First-principles data

Compound; Symmetry; Method; Remark; Formation energy [eV/atom]
CsRbLi4As2; Pmm2; rSCAN; -; -0.68
Co3Sn2Ge2; Immm; r2SCAN+rVV10; -; 0.14
MgY2SiO6; I4/m; r2SCAN+D3(BJ)-ATM; doubtful: it includes the strain energy of another functional's geometry; -3.46
TiMoC (titanium molybdenum carbide); Pmn21, orthorhombic; DFT (PBEsol); -; -0.55